DFT results

VSi (vanadium silicide) [Fm-3m]; RPA@r²SCAN; energy relative to the P213 structure 499.7 meV/atom
RuGe (ruthenium germanide) [P6_3/mmc], started as wurtzite; RPA@r²SCAN; energy relative to the P213 structure 628.2 meV/atom